Simulation summary

At the r²SCAN+rVV10 level, the band of the Si-O stretch of OH bonded to Si (mixed with the bend of OH bonded to Si; the 3rd highest in wavenumber of 3 such; one mode per cell) at the reacting site after the step O-H* + O-Ru(C5H5)* → (O)2Ru* + CpH (earlier: RuCp2 binds at O-H and loses Cp as CpH) on a-SiO2 (4.1 OH/nm²) (1.5 nm² supercell) (remark: not checked against measurements; one small patch, and a learned potential made the glass; the product may have lower forms) shows an infrared intensity (per cell, field normal to the surface) of 1.4 km/mol.